pristine TiN(100), ZrCl4 adsorbed on a full inhibitor layer of butanethiol (bound by BuSH → C4H9S* + ½ H2; 5.6 per nm²), less one molecule per cell,, cell footprint 1.78 nm² by r2SCAN+rVV10 (remark: not checked against measurements; its electronic state is in doubt; the reference layer relaxed to a lower form) => energy of molecular adsorption, with negative values meaning bound -0.37 eV
bare Mo(110), tricarbonyl(cycloheptatriene)molybdenum adsorbed on a full inhibitor layer of butanethiol (bound by BuSH → C4H9S* + ½ H2; 5.9 per nm²), less one molecule per cell,, 1.54 nm² cell by r2SCAN+rVV10 (remark: not checked against measurements) => energy of molecular adsorption, with negative values meaning bound -0.63 eV
clean C54-TiSi2(001), tricarbonyl(trimethylenemethane)ruthenium adsorbed on a full inhibitor layer of acetic acid (bound by AcOH → C2H3O2* + H*; 3.2 per nm²), less one molecule per cell,, cell footprint 1.57 nm² by optB88-vdW//r2SCAN+rVV10 (remark: not checked against measurements; its electronic state is in doubt; the slab has a lower form) => energy of molecular adsorption, with negative values meaning bound -0.85 eV
native copper oxide modeled as Cu2O(100) with 5.6 bridging OH nm⁻², tetrakis(dimethylamido)hafnium adsorbed on a full inhibitor layer of butylphosphonic acid (bound by BuPO3H2 + OH* → PC4H10O3* + H2O; 5.6 per nm²), less one molecule per cell,, cell footprint 1.43 nm² by r2SCAN+rVV10 (remark: not checked against measurements; the reference layer relaxed to a lower form) => energy of molecular adsorption, with negative values meaning bound -0.72 eV
Ge(100)-(2×1), with one H on each dimer atom, Ge2H6 adsorbed, 1.28 nm² cell by rev-vdW-DF2//r2SCAN+rVV10 (remark: not checked against measurements) => energy of molecular adsorption, with negative values meaning bound -0.34 eV
amorphous Si3N4 with 4.3×10¹⁴ cm⁻² NH2 and 4.3×10¹⁴ cm⁻² NH, tetrakis(tert-butoxo)hafnium adsorbed on a full inhibitor layer of acetic acid (bound by AcOH + NH2* → C2H3O2* + NH3; 4.3 per nm²), cell footprint 1.16 nm² by ωB97M-V//r2SCAN+rVV10 (remark: not checked against measurements; crowded by its periodic images; one patch of a glass that a learned potential made; the slab has a lower form) => energy of molecular adsorption, with negative values meaning bound -1.13 eV
amorphous HfO2 with 6.7 OH/nm², Hf(NO3)4 adsorbed, cell footprint 1.19 nm² by optB88-vdW//r2SCAN+rVV10 (remark: not checked against measurements; a lower, reacted state exists; one patch of a glass that a learned potential made) => energy of molecular adsorption, with negative values meaning bound -2.38 eV
model SiOCH: methylated a-SiO2, 2.8 Si-CH3 nm⁻², 1.4 OH nm⁻², phenylphosphonic acid adsorbed, cell footprint 1.45 nm² by optB88-vdW//r2SCAN+rVV10 (remark: not checked against measurements; one patch of a glass that a learned potential made; the slab may have a lower form) => energy of molecular adsorption, with negative values meaning bound -1.62 eV
hydroxylated m-ZrO2(-111) with 4.5 bridging OH/nm², bis(ethylcyclopentadienyl)ruthenium adsorbed, cell footprint 1.33 nm² by optB88-vdW//r2SCAN+rVV10 (remark: not checked against measurements) => energy of molecular adsorption, with negative values meaning bound -1.15 eV
amorphous Al2O3 with 7.2 OH/nm², 1,2-ethanedithiol adsorbed, cell footprint 1.11 nm² by rev-vdW-DF2//r2SCAN+rVV10 (remark: not checked against measurements; one patch of a glass that a learned potential made; the slab has a lower form) => energy of molecular adsorption, with negative values meaning bound -0.99 eV
clean (111) facet of Cu, bis(ethylcyclopentadienyl)ruthenium adsorbed on a full inhibitor layer of 1-hexyne (bound by BuCCH → C6H9* + ½ H2; 6.1 per nm²), cell footprint 1.48 nm² by r2SCAN+rVV10 (remark: not checked against measurements) => energy of molecular adsorption, with negative values meaning bound -0.41 eV
amorphous WO3 with 4.1 OH per nm² (a model of tungsten's native oxide), butylphosphonic acid adsorbed, 1.46 nm² cell by ωB97M-V//r2SCAN+rVV10 (remark: not checked against measurements; one patch of a glass that a learned potential made) => energy of molecular adsorption, with negative values meaning bound -1.56 eV